Simulation summary

1. Fe5Sn (space group P-3m1): r2SCAN meta-GGA largest site-resolved magnetic moment 2.87 μ_B, saturation magnetization 1.93 T, magnitude of the spin polarization at the Fermi level 36 %, energy by which FM order is favored over the best competing order 70 meV per magnetic atom
2. Cu16In7VO32 (space group C2): r2SCAN meta-GGA (remark: the magnetic order is undecided) largest site-resolved magnetic moment 0.60 μ_B, saturation magnetization 0.12 T, energy by which FM order is favored over the best competing order -1 meV per magnetic atom
3. rhombohedral Ce6YO12 (space group R-3, rhombohedral): r2SCAN meta-GGA (remark: the magnetic order is undecided) largest site-resolved magnetic moment 0.48 μ_B, saturation magnetization 0.12 T, energy by which FM order is favored over the best competing order 4 meV per magnetic atom
4. tetragonal V3Cu2 (space group I4/mmm, tetragonal): r2SCAN meta-GGA largest site-resolved magnetic moment 1.24 μ_B, saturation magnetization 0.00 T, magnitude of the spin polarization at the Fermi level 0.00 %, energy by which FM order is favored over the best competing order -35 meV per magnetic atom
5. tetragonal CePt2In6Sn (space group I4/mmm, tetragonal): r²SCAN+rVV10 largest site-resolved magnetic moment 0.94 μ_B, saturation magnetization 0.00 T, magnitude of the spin polarization at the Fermi level 0.00 %, energy by which FM order is favored over the best competing order -5 meV per magnetic atom
6. monoclinic Nb3WSe8 (space group Cm, monoclinic): r²SCAN+rVV10 (remark: the magnetic order is undecided) largest site-resolved magnetic moment 0.47 μ_B, saturation magnetization 0.04 T, magnitude of the spin polarization at the Fermi level 90 %, energy by which FM order is favored over the best competing order 1 meV per magnetic atom
7. triclinic FeAl15Sn8O32 (space group P1, triclinic): r2SCAN meta-GGA (remark: the magnetic order is undecided) largest site-resolved magnetic moment 3.66 μ_B, saturation magnetization 0.07 T, energy by which FM order is favored over the best competing order 0.0 meV per magnetic atom
8. monoclinic Sc2CuSi2 (space group C2/m, monoclinic): r2SCAN meta-GGA (remark: the magnetic order is undecided) largest site-resolved magnetic moment 0.14 μ_B, saturation magnetization 0.06 T, magnitude of the spin polarization at the Fermi level 36 %
9. tetragonal WIn16Ga15Sb32 (space group I-4m2, tetragonal): r²SCAN+rVV10 (remark: the magnetic order is undecided) largest site-resolved magnetic moment 0.64 μ_B, saturation magnetization 0.00 T, magnitude of the spin polarization at the Fermi level 0.00 %, energy by which FM order is favored over the best competing order -1 meV per magnetic atom
10. triclinic AgSi23O48 (space group P1, triclinic): r2SCAN meta-GGA (remark: the magnetic order is undecided) largest site-resolved magnetic moment 0.77 μ_B, saturation magnetization 0.02 T, energy by which FM order is favored over the best competing order 0.0 meV per magnetic atom
11. rhombohedral CuFeO3 (space group R-3, rhombohedral): r²SCAN+U largest site-resolved magnetic moment 3.82 μ_B, saturation magnetization 0.72 T, energy by which FM order is favored over the best competing order -259 meV per magnetic atom
12. rhombohedral UCo5 (space group R-3m, rhombohedral): r2SCAN meta-GGA largest site-resolved magnetic moment 2.15 μ_B, saturation magnetization 0.73 T, magnitude of the spin polarization at the Fermi level 60 %
13. Cr3N (space group C2221): r2SCAN meta-GGA largest site-resolved magnetic moment 2.34 μ_B, saturation magnetization 0.00 T, magnitude of the spin polarization at the Fermi level 0.00 %, energy by which FM order is favored over the best competing order -254 meV per magnetic atom
14. triclinic Mg3Al4Mo(HPO4)4(PO4)4·8H2O (space group P1, triclinic): r2SCAN meta-GGA (remark: the magnetic order is undecided) largest site-resolved magnetic moment 1.19 μ_B, saturation magnetization 0.03 T, energy by which FM order is favored over the best competing order 0.0 meV per magnetic atom
15. orthorhombic FeSiB (space group Cmcm, orthorhombic): r2SCAN meta-GGA largest site-resolved magnetic moment 2.49 μ_B, saturation magnetization 0.97 T, magnitude of the spin polarization at the Fermi level 29 %, energy by which FM order is favored over the best competing order 85 meV per magnetic atom
16. orthorhombic DyCrO3: r²SCAN+U (remark: 4f moments left out) largest site-resolved magnetic moment 2.37 μ_B, saturation magnetization 0.00 T, energy by which FM order is favored over the best competing order -25 meV per magnetic atom [expt.: ordered moment 9.6 μB (for Dy, 1.5 K)]
17. monoclinic Ca8CdZnFe6Si16O48 (space group C2, monoclinic): r²SCAN+U (remark: the magnetic order is undecided) largest site-resolved magnetic moment 3.49 μ_B, saturation magnetization 0.10 T, energy by which FM order is favored over the best competing order -1 meV per magnetic atom
18. tetragonal ScNi3Pt4 (space group I4/mmm, tetragonal): r2SCAN meta-GGA largest site-resolved magnetic moment 0.96 μ_B, saturation magnetization 0.33 T, magnitude of the spin polarization at the Fermi level 50 %, energy by which FM order is favored over the best competing order 28 meV per magnetic atom
19. monoclinic In15MoSe16S8 (space group Cm, monoclinic): r²SCAN+rVV10 (remark: the magnetic order is undecided) largest site-resolved magnetic moment 1.70 μ_B, saturation magnetization 0.03 T, energy by which FM order is favored over the best competing order 0.0 meV per magnetic atom
20. tetragonal RhZr7Ge8O32 (space group I-4, tetragonal): r2SCAN meta-GGA (remark: the magnetic order is undecided) largest site-resolved magnetic moment 1.76 μ_B, saturation magnetization 0.07 T, energy by which FM order is favored over the best competing order -0.1 meV per magnetic atom
21. triclinic Ba7W16AsO48 (space group P1, triclinic): r²SCAN+U (remark: the magnetic order is undecided) largest site-resolved magnetic moment 0.46 μ_B, saturation magnetization 0.18 T, energy by which FM order is favored over the best competing order 0.0 meV per magnetic atom
22. monoclinic Fe7Ni3 (space group C2/m, monoclinic): r2SCAN meta-GGA largest site-resolved magnetic moment 2.99 μ_B, saturation magnetization 2.23 T, magnitude of the spin polarization at the Fermi level 60 %, energy by which FM order is favored over the best competing order 77 meV per magnetic atom [expt.: Fe0.7Ni0.3 (alloy): saturation moment per atom 2.272 μB (2 K, mean moment, mainly bcc with minor fcc before annealing)]
23. trigonal PbMn2F6 (space group P-31m, trigonal): r²SCAN+U (remark: the magnetic order is undecided) largest site-resolved magnetic moment 4.27 μ_B, saturation magnetization 0.00 T, energy by which FM order is favored over the best competing order 0.0 meV per magnetic atom
24. monoclinic Mn6N5 (space group C2/m, monoclinic): r2SCAN meta-GGA largest site-resolved magnetic moment 3.32 μ_B, saturation magnetization 0.00 T, magnitude of the spin polarization at the Fermi level 0.00 %, energy by which FM order is favored over the best competing order -214 meV per magnetic atom
25. rhombohedral Ti2Co3Sn2 (space group R3m, rhombohedral): r2SCAN meta-GGA (remark: the magnetic order is undecided) largest site-resolved magnetic moment 1.38 μ_B, saturation magnetization 0.00 T, magnitude of the spin polarization at the Fermi level 0.00 %
26. monoclinic BaMn(AsO4)2 (space group C2/m, monoclinic): r²SCAN+U largest site-resolved magnetic moment 2.57 μ_B, saturation magnetization 0.00 T, energy by which FM order is favored over the best competing order -6 meV per magnetic atom
27. monoclinic Sr3ZnV12O32 (space group Cm, monoclinic): HSE06 hybrid DFT (remark: the magnetic order is undecided) largest site-resolved magnetic moment 0.76 μ_B, saturation magnetization 0.07 T, energy by which FM order is favored over the best competing order 0.0 meV per magnetic atom
28. rhombohedral Co3Al4 (space group R-3m, rhombohedral): r2SCAN meta-GGA (remark: the magnetic order is undecided) largest site-resolved magnetic moment 0.42 μ_B, saturation magnetization 0.14 T, magnitude of the spin polarization at the Fermi level 51 %, energy by which FM order is favored over the best competing order -1 meV per magnetic atom
29. hexagonal TiNi7 (space group P-6m2, hexagonal): r2SCAN meta-GGA largest site-resolved magnetic moment 0.72 μ_B, saturation magnetization 0.32 T, magnitude of the spin polarization at the Fermi level 76 %, energy by which FM order is favored over the best competing order 8 meV per magnetic atom
30. tetragonal Ce2MgCu2 (space group P4/mbm, tetragonal): r2SCAN meta-GGA (remark: the magnetic order is undecided) largest site-resolved magnetic moment 0.97 μ_B, saturation magnetization 0.00 T, magnitude of the spin polarization at the Fermi level 0.00 %
31. orthorhombic Gd2FeSbO7 (space group Imma, orthorhombic): r²SCAN+U (remark: the magnetic order is undecided) largest site-resolved magnetic moment 6.85 μ_B, saturation magnetization 0.00 T, energy by which FM order is favored over the best competing order -21 meV per magnetic atom
32. hexagonal La2Co2Te (space group P63/mmc, hexagonal): r2SCAN meta-GGA (remark: the magnetic order is undecided) largest site-resolved magnetic moment 1.75 μ_B, saturation magnetization 0.21 T, magnitude of the spin polarization at the Fermi level 26 %, energy by which FM order is favored over the best competing order 2 meV per magnetic atom